Simulation summary

With optB88-vdW//rev-vdW-DF2, we obtain for the reaction Ti(N(CH3)2)2* → Ti(N(CH3)2)* + N(CH3)2* on Al-terminated Al3Ti(110) (remark: the same calculation in rev-vdW-DF2 missed its lab check) an activation barrier from the adsorbed reactant of 1.07 eV.
Calculations on a surface Ru atom (bonded to 6 Al and 4 Ru, and to In of the adsorbate; level with the adsorbate-free surface's top heavy atom; one of 2 alike) beside reacted InMe3 (split into CH3In (on Al and Ru) and 2 × CH3 (on Al and Ru)) on RuAl(110) (clean surface) (adsorbed at a surface density of 1.00 × 10¹⁴ per cm²) with r²SCAN+rVV10 (remark: other products may be lower) yield a shortest bond length Ru-Al of 2.53 Å, a longest bond length Ru-Al of 2.63 Å, a shortest bond length Ru-Ru of 2.86 Å, a longest bond length Ru-Ru of 3.22 Å and a bond length Ru-In (to the adsorbate) of 2.69 Å.
With r²SCAN-D4//ωB97X-D3(BJ), we obtain for RhH(PF₃)₂ → RhH(PF₃) + PF₃ (gas phase) (remark: not checked against measurements) a bond dissociation energy at 0 K of 1.69 eV.
With RPBE ΔSCF on r²SCAN+rVV10 geometries, we obtain for a C atom (bonded to H, 2 C and Mo, and to 2 Mo of the surface) of intact adsorbed Mo(C6H6)2 on bare Mo(110) slab (adsorbed at a surface density of 0.89 × 10¹⁴ per cm²) (remark: not checked against measurements; partly dissociated, with a bond stretched by over 18%; at best metastable, as a reacted form is lower) a core-level C 1s binding-energy shift (relative to C bonded to H, 2 C and Mo in gaseous Mo(C6H6)2, after adding the adsorbate-free surface's work function) of -0.51 eV.
With r²SCAN+rVV10, we obtain for Hf(OMe)4 adsorbed on bare Ru(0001) (molecularly adsorbed at 0.99 per nm²) (remark: this method missed its lab check; counts from the monomer, though the vapour can be largely dimers) an adsorption energy (negative if bound) of -2.93 eV.
Calculations on m-HfO₂(1̄11), clean before modification, with 10.7 O nm⁻² converted to 2 F each (1.31 nm² surface cell) with r²SCAN+rVV10 (remark: a rebuilt layer, which a real surface needn't reach) yield a mean Bader charge before the modification (surface Hf bonded to 1 F of the added atoms) of 2.73 e, a mean Bader charge after the modification (surface Hf bonded to 1 F of the added atoms) of 2.75 e, a mean length of the intact back bonds to O before the modification (surface Hf bonded to 1 F of the added atoms) of 2.146 Å and a mean length of the intact back bonds to O after the modification (surface Hf bonded to 1 F of the added atoms) of 2.128 Å.
Calculations on the gas-phase EI fragmentation pathway Ru(CO)₄(OH₂) + e⁻ → [Ru(CO)₄]⁺ + H₂O + 2e⁻ with ωB97M-V//ωB97X-D3(BJ) (remark: not checked against measurements) yield a thermochemical threshold energy at 0 K of 7.46 eV.
Calculations on a Zn atom (bonded to 5 O at 1.90 to 2.29 Å) in a-InGaZnO (In:Ga:Zn = 2:1:2) (quenched structure 4, no defects) with HSE06 on r²SCAN geometries (remark: such values missed their lab check; a learned potential made the glass) yield a quadrupole coupling C_Q of ⁶⁷Zn of 15.3 MHz.
Calculations on the reaction Ru(cymene)(chd) → Ru(cymene)* + chd (Ru(cymene)(chd) = (1,3-cyclohexadiene)(p-cymene)ruthenium) on native oxide of tungsten, modeled as amorphous WO₃ with 4.1 OH per nm² (1.46 nm² supercell) with HSE06-D3(BJ)//r²SCAN+rVV10 (remark: r2SCAN+rVV10 missed its lab check on barriers; a lower path may exist; from a constrained structure, not a true saddle; its electronic state is in doubt; one patch of a glass that a learned potential made) yield a transition-state energy (relative to the separated reactants) of 0.91 eV.
Calculations on the gas-phase ion-pair formation e⁻ + SiFCl2 → SiFCl⁺ + Cl⁻ + e⁻ with CCSD(T)//ωB97X-D3(BJ) (remark: not checked against measurements) yield a thermochemical threshold energy at 0 K of 9.29 eV.
Calculations on the reaction of HF(aq) with the low-k SiOCH model cluster Si(CH₃)(OH)₂-OSiH₃ that cleaves the Si–O bond (associative pathway, 3 additional explicit waters, etchant concentration 1 mol/L) with DLPNO-CCSD(T)/CBS//B3LYP-D4 plus ωB97M-V/SMD solvation (remark: this method missed its lab check; the change with temperature is unreliable) yield a log10 of the Eyring rate per bond in s⁻¹ (80 °C, 1 mol/L of etchant) of -0.7.
Calculations on interstitial Mg atom at an edge-type threading dislocation (a-type) in hexagonal GaN [P6₃mc] (Burgers vector 1/3⟨11-20⟩, line along [0001], glide plane (1-100), core structure: 8 ring, one defect per 10.4 Å of line) with r²SCAN (remark: this method missed its lab check in Si; the clean core has a lower form, which was corrected for; the core shifts or is rebuilt, so it depends on the defects' spacing) yield a binding energy to the dislocation (positive if they attract, Fermi level 0.5 eV above the valence band) of 3.86 eV and a binding energy to the dislocation (positive if they attract, Fermi level 2.03 eV above the valence band) of 6.53 eV.
With r²SCAN+rVV10//rev-vdW-DF2, we obtain for CH₃NHCH adsorbed on the Ni(111) surface (remark: the same calculation in rev-vdW-DF2 missed its lab check) a formation energy (against CH4(g), NH3(g) and H2(g)) of 2.00 eV.
Calculations on Cl on O's site in amorphous InGaZnO4 (at an O site originally bonded to Zn at 1.97 Å, In at 2.06 Å, In at 2.20 Å, In at 2.21 Å) with HSE (remark: a learned potential made the glass; not checked against measurements; one site in one model) yield a transition level below conduction band (+1/-1) of -0.41 eV.
Calculations on the reaction Si-O + HF → Si-F + H-O of one molecule with one Si-O bond in amorphous SiO2 of low density (mean over 3 typical bonds) with r²SCAN+rVV10 (remark: this method missed its lab check on reaction energies; the glass is a bond-switching model; at some sites the attacked bond doesn't fully break) yield a reaction energy (from the free gas and the empty glass, negative if favourable) of 0.31 eV.
With optB88-vdW//rev-vdW-DF2, we obtain for the reaction CHCHC* → C2H2* + C* on Si-terminated hexagonal MoSi2(10-11) (remark: not checked against measurements) a reaction energy (each species adsorbed separately) of 0.22 eV.
With RPBE ΔSCF on r²SCAN+rVV10 geometries, we obtain for a C atom (bonded to 3 H and C; one of 2 alike) of intact adsorbed 3-hexyne on bare TiN(100) (coverage 0.86 per nm²) (remark: its lab check passed, but had no case like this; a bond of the surface opens; the hole is probably overscreened in this small cell) a core-level C 1s binding energy (from the Fermi level, calibrated to one measured line) of 285.67 eV.
With r²SCAN, we obtain for S substituting for Si at the coincidence interface of B20 CoSi(001) with O-terminated α-quartz SiO2(0001) (one solute atom per 1.54 nm², matched at 8:7 surface cells, rotated by 0°, SiO2 strained by 2.9% and 1.8%) (remark: this method missed its lab check; an idealized interface, with no sites tried inside the SiO2; the partner has distorted; the host has moments that may be an artifact; the interface was relaxed in a higher electronic state; the conductor would break within itself first; the fracture surfaces are metastable; the bare oxygen-rich face may have a lower form) a Rice-Wang change in the work of separation per solute atom (negative if embrittling) (solute on the CoSi fracture surface) of -1.55 eV and a change in the work of separation per area (solute on the CoSi fracture surface) of -0.16 J/m².
With DLPNO-CCSD(T)/CBS//B3LYP-D4 plus ωB97M-V/SMD solvation with no outer waters and a literature proton hydration energy, we obtain for the aqueous equilibrium [TiO(H2O)5]²⁺ + Cl⁻ + H⁺ ⇌ [TiCl(OH)(H2O)4]²⁺ + H2O (remark: not checked against measurements, and ωB97M-V/SMD's mean absolute error on binding constants is 8.1 log units) a log10 of the equilibrium constant at 25 °C of -7.0.
With RPBE on r²SCAN+rVV10 geometries, we obtain for Cs single atom on pristine 1T-phase PtSe₂ monolayer, free-standing (remark: the same calculation in r2SCAN+rVV10 missed its lab check) a binding energy (at its deepest site, against the free atom, positive if bound) of 1.55 eV.
With r²SCAN+rVV10, we obtain for the reaction Ge-S + H2O → Ge-OH + H-S of one molecule with one Ge-S bond in a-GeS₂ (TS, one representative site with initial d(Ge–S) = 2.22 Å and ∠Ge–S–Ge = 100°, attacked Ge neighbors 4 S, leaving S neighbors 2 Ge) (remark: a learned potential made the glass; a higher saddle may lie on the way) a distance from the attacked Ge to the leaving S of 2.92 Å, a distance from the attacked Ge to the molecule's O of 1.91 Å, a distance from the molecule's O to the transferred H of 1.02 Å and a distance from the leaving S to the transferred H of 1.96 Å.
With HSE06 ΔSCF on r²SCAN+rVV10 geometries, we obtain for a surface N atom (bonded to H and Si, and to Si of the adsorbate; donating an H bond to N; level with the adsorbate-free surface's top heavy atom) beside the adsorbed product of the step N-H* + SiMe3(NMe2) → N-SiMe3* + HNMe2 on Si(100)-(2×1), with one NH2 and one H on each dimer, and every NH2 on the same side of the row (coverage 0.85 per nm²) (remark: its lab check passed, but had no case like this; the product may have lower forms) a core-level N 1s binding energy (from the vacuum level of the adsorbate-free surface, calibrated to one measured line) of 401.48 eV.
With r²SCAN, we obtain for O in an interstitial site at the Si-terminated CoSi₂(111)–Ru(0001) coincidence boundary (preferred site, one solute per 0.86 nm², interface cell of 7:13 surface cells, relative rotation 5.2°, strain applied to Ru 2% and 2%) (remark: an idealized interface, with no sites tried inside the Ru) a shortest O-Si distance from the solute of 1.68 Å, a shortest O-Co distance from the solute of 1.89 Å, a Bader charge of the O solute of -1.63 e and a Voronoi volume of the O solute of 11.3 Å³.
Calculations on gaseous Rh(O2CH) (name: (formato)rhodium) with B2GP-PLYP-D3(BJ)//ωB97X-D3(BJ) (remark: not checked against measurements) yield a vertical ionization energy of 8.90 eV, an adiabatic ionization energy of 8.42 eV and a vertical electron affinity of 0.94 eV.